cluster of 4 Mo atoms on the bare (010) surface of α-MoO3, most favorable adsorption geometry found, cluster unreacted with the surface / r2SCAN+rVV10 (remark: this method missed its lab check; an atom lies within the surface; includes a change of depth between the clusters; a larger cell may hold a lower, longer shape; the program warned about an electronic state) / E_2 + E_2 − E_N (adsorbed clusters, N the total number of atoms) -0.88 eV
adlayer of Me-amd on Al/Cu-terminated η2-CuAl(001) (axes b < c < a), 1.23 nm² cell, Me-amd: N,N'-dimethylacetamidinate / r2SCAN+rVV10//rev-vdW-DF2 (remark: not checked against measurements; the surface itself rearranges; at best metastable in rev-vdW-DF2; may be far too high, as forms that rebuild the surface were set aside) / coverage-dependent average formation energy per adsorbate, θ = 4.9 nm⁻², relative to CH4, NH3 and H2 in the gas phase 4.30 eV
hexagonal La2O3, aluminum dopant on a lanthanum site adjacent to interstitial hydrogen, charge 0, spin 1/2, about C1 symmetry, nucleus: O with 4 La at 2.33 to 2.39 Å, 2.39 Å from the atom with the most spin / HSE06 (remark: this charge is never the stable one; the cell is far too small for this state) / ¹⁷O A-tensor eigenvalue of smallest magnitude 1.67 MHz / oxygen-17 hyperfine interaction tensor eigenvalue with the middle absolute value 1.88 MHz / principal component of A(¹⁷O) with the largest absolute value -10.3 MHz / core correction A_1c to the ¹⁷O Fermi-contact hyperfine coupling 2.80 MHz
a-InGaZnO4 model prepared by cooling at 270 K/ps, In atom (bonded to 5 O; 2.72 Å from the defect) at interstitial H (charge +1; as a hydroxyl; nearest metals Zn at 2.6 Å, In at 2.6 Å, In at 2.7 Å, Zn at 2.9 Å and Ga at 3.2 Å) / r²SCAN (remark: such values missed their lab check, which had only other elements; a learned potential made the glass; includes a lasting rearrangement of the glass) / nuclear quadrupole interaction constant C_Q(¹¹⁵In) 209 MHz / EFG asymmetry parameter η 0.80
reaction SiH3CH3* → CH3* + SiH3* on Si-terminated PtSi(011) (axes b < a < c) precovered with 17.7 Pt per nm², cell cross-section 1.58 nm^2 / harmonic transition-state theory on RPBE//rev-vdW-DF2 (remark: only an estimate, as no saddle converged) / log10 of the reactive sticking coefficient at 300 °C -14.0
SiO2(101) (α-cristobalite, 4.9 single silanols/nm²), reaction O-B(OMe)2* + H2O → O-B(OH)(OMe)* + MeOH (co-reactant's ligand exchange; following O-H* + B(OMe)3 → O-B(OMe)2* + MeOH; the grafted B is bonded to one O of the surface), slab area 1.63 nm² per cell / transition-state theory on rev-vdW-DF2//r2SCAN+rVV10 (remark: r2SCAN+rVV10 missed its lab check on barriers; a higher saddle may lie on the way; the products lie above the transition state) / log10 of the reaction rate per free site (s⁻¹) from the gas phase at 1 Torr and 100 °C 0.7 / log10 of the reaction rate per free site (s⁻¹) from the gas phase at 1 Torr and 200 °C 0.7 / log10 of the reaction rate per free site (s⁻¹) from the gas phase at 1 Torr and 300 °C 0.7 / log10 of the reaction rate per free site (s⁻¹) from the gas phase at 1 Torr and 400 °C 0.6 / base-10 log of the elementary-step rate constant, in s⁻¹, from the adsorbed initial state at 100 °C 3.1 / base-10 log of the elementary-step rate constant, in s⁻¹, from the adsorbed initial state at 200 °C 4.8
non-crystalline Ga-Zn oxide of metal composition Ga:Zn = 1:2, Zn atom (bonded to 4 O; 3.79 Å from the defect) at interstitial H (charge -1; as a hydroxyl; nearest metals Zn at 2.4 Å, Zn at 2.4 Å, Zn at 2.7 Å, Zn at 2.9 Å and Ga at 3.3 Å) / HSE06 on r2SCAN geometries (remark: such values missed their lab check; a learned potential made the glass; metals trap two of the electrons, and in HSE06 such forms are almost never as stable as charge +1; includes a lasting rearrangement of the glass) / C_Q(⁶⁷Zn) 34.0 MHz
non-crystalline In-Ga oxide of metal composition In:Ga = 1:5, O atom (bonded to 3 Ga; 3.25 Å from the defect) at an O vacancy with one H 2.9 Å away (charge -1; as H on metal; the missing O was bonded to 4 Ga; the metals nearest to the vacant site are Ga at 1.4 Å, Ga at 1.5 Å, Ga at 2.4 Å, Ga at 3.5 Å and Ga at 3.8 Å) / r²SCAN (remark: such values missed their lab check; a learned potential made the glass; metals trap two of the electrons, and in HSE06 such forms are almost never as stable as charge +1) / oxygen-17 quadrupolar coupling C_Q 6.09 MHz / EFG asymmetry parameter η 0.28
the reactant complex of the gas-phase protolysis MoH2Cp2 + CH3CH2OH → MoH(CH3CH2O)Cp2 + H2, singlet / ωB97X-D3(BJ) / r(Mo–H) of the scissile bond 1.68 angstrom / Mayer bond index of the Mo-H bond that the reaction cleaves 0.82 / r(H–O) of the scissile bond 0.97 angstrom / Mayer bond index of the H-O bond that the reaction cleaves 0.93 / Mo–O separation for the bond created by the reaction 3.68 angstrom / molybdenum-oxygen bond order from Mayer analysis for the bond that the reaction forms 0.00
amorphous In-Ga-Zn-O (In:Ga:Zn = 4:1:1), In atom (neighbours O at 2.11, 2.14, 2.15, 2.27 and 2.35 Å; H at 1.93 Å; nearest metal In at 3.19 Å; 1.93 Å from the defect) at an O vacancy holding one H (charge +1; as H on metal; the missing O was bonded to 4 In; nearest metals In at 2.1 Å, In at 2.2 Å, In at 2.3 Å, In at 2.8 Å and In at 3.8 Å) / r2SCAN ΔSCF (remark: not checked against measurements; a learned potential made the glass; without the cell's charged background, about 0.2 eV higher per unit of positive charge) / In 3d BE shift vs. mean In BE of the defect-free film 0.19 eV
wurtzite-type Al0.67Sc0.33N doped with hafnium on 8.33% of the cation sites and carbon on 8.33% of the anion sites, zero stress, one Al28Sc16Hf4C4N44 special quasirandom structure (SQS) / HSE06 on r2SCAN+rVV10 geometries (remark: this method missed its lab check) / theoretical band gap (counting any defect levels) 3.22 eV
SiHCl2 adsorbed on Si-terminated CoSi2(111) precovered with 2.7 Me-amd per nm², 1.49 nm² cell, Me-amd: N,N'-dimethylacetamidinate / r2SCAN+rVV10//rev-vdW-DF2 (remark: the same calculation in rev-vdW-DF2 missed its lab check on clean surfaces; the layer has a lower arrangement that the search missed; the clean surface's cell may differ in width) / ΔE_ads relative to the clean surface (positive = weaker adsorption) 0.16 eV
B-Nb2O5 (space group No. 15), tin dopant on a niobium site / DD-RSH-CAM (remark: this method missed its lab check on levels) / classical CC-diagram barrier to nonradiative electron trapping by a defect of charge 0 0.25 eV
the first transition state in the aqueous cleavage of the Si-O bond of Si(OH)2-O in the ring Si(OH)2O(SiH2O)4 (a cluster model of SiO2) by H3PO4 with H3O⁺, 3 further explicit waters, etchant at 1 mol/L, its parts already together, associative path; at this point: Si-O forms / B3LYP-D4/C-PCM / length of the Si–O bond to the leaving group 1.682 angstrom / imaginary frequency magnitude 114 1/cm / Si···O distance for the bond being formed 2.316 angstrom / angle between the forming bond and the leaving-group bond 178 deg
gas-phase dissociative electron attachment e⁻ + AlMe2(StBu) → AlMe(StBu) + CH3⁻ / CCSD(T)//ωB97X-D3(BJ) (remark: not checked against measurements) / 0 K thermochemical limit for the reaction 3.44 eV
hydroxylated (-111) face of monoclinic-phase HfO2 with singly coordinated OH at 2.3 nm⁻² and bridging OH at 2.3 nm⁻², band of the bend of OH bonded to two Hf (the 3rd highest in wavenumber of 3 such; one mode per cell) at the reacting site after the step O-H* + HfBr4 → O-HfBr3* + HBr, supercell cross-section 1.3 nm² / GGA-PBEsol (remark: such values missed their lab check in r2SCAN+rVV10; the product may have lower forms) / harmonic frequency 738 1/cm
polar orthorhombic ZrO2 (space group 29) with a cation-site Ce fraction of 12.5%, (001) film biaxially strained by 0%, one Zr28Ce4O64 SQS, P reversal in 32 f.u., lowest path found, path unconstrained / LDA (remark: not checked against measurements) / energy barrier for polarization reversal 15.6 meV per formula unit
rhombohedral TiBaO3, nitrogen dopant on an oxygen site, Δμ_i = 0 for all elements, relative to the elemental phases / rev-vdW-DF2 with HSE06 band edges (remark: not checked against measurements) / defect formation energy with E_F halfway between the VBM and CBM 4.80 eV / stable charge state q at midgap E_F -1 e
alpha-NbO2, interstitial nickel / HSE06 (remark: this charge state isn't settled) / nearest-neighbour Ni–O distance, charge state +6 1.81 angstrom / nearest-neighbour Ni–O distance, charge state +2 1.94 angstrom / nearest-neighbour Ni–O distance, charge state 0 1.91 angstrom
surface reaction CH3OH_ads → CH3O_ads + H_ads on Mo(321) with 7.2 × 10¹⁴ cm⁻² of preadsorbed Cl, cell cross-section 1.11 nm^2 / optB88-vdW//rev-vdW-DF2 (remark: the same calculation in rev-vdW-DF2 missed its lab check on clean surfaces' barriers; any barrier to entering the layer is left out) / E_TS relative to the gas-phase reactant -0.70 eV
clean p(2×2)-reconstructed Si0.5Ge0.5(100) surface with asymmetric dimers, Cl atom (bonded to Ta; Cl-Ta 2.25 Å) of intact adsorbed TaCl5, adsorbed at an areal density of 0.82/nm² / PBEsol ΔSCF on r2SCAN+rVV10 geometries (remark: not checked against measurements; one random arrangement of the alloy; partly dissociated, with a bond stretched by over 18%; less sure, as electrons probably drifted into a level that the hole pulls down) / ΔBE Cl 2p3/2 vs. gaseous TaCl5 reference averaged over 5 Cl atoms bonded to Ta -1.37 eV
an extra Ni atom in amorphous Ta3N5, charge 0, mean over cells' lowest sites / r2SCAN+rVV10 on r2SCAN geometries (remark: not checked against measurements; a learned potential made the glass; charge or spin leaves the guest in some cells; an electronic state is unsure) / formation energy in the Ni-rich limit (bulk Ni reference) -0.14 eV / E_sol (ref. free Ni atom) -4.98 eV
amorphous CaMgSi2O6, one He atom, at one cell's lowest site, centred 2.9 Å from the nearest atom of the undisturbed glass, closest contact He to O 2.91 Å, at rest / r2SCAN+rVV10 (remark: a learned potential made the glass) / Bader topological charge of He -0.01 e / largest single-atom displacement of the glass network 0.06 angstrom / distortion energy of the glass matrix 0.00 eV
product complex of the gas-phase reaction Mo(N(CH3)2)4 + Si(NH2)4 → Mo(N(CH3)2)3(NH2) + Si(NH2)3(N(CH3)2), singlet; second reactant: a molecular model of an amino group; surface modeled: silicon nitride / ωB97M-V//ωB97X-D3(BJ) (remark: not checked against measurements; spin-contaminated) / relative enthalpy at 298 K (vs. separated reactants) -10.5 kJ mol⁻¹